{"formula": "ThMnRhP2", "sg": "P42/mmc", "xc": "r²SCAN", "magnetization M [μB per atom]": 0.0}
{"formula": "PdTl", "sg": "Pmmm", "case": "no spin", "xc": "r²SCAN", "ρ [g/cm^3]": 11.85, "density of states at the Fermi energy [per eV per atom]": 0.43}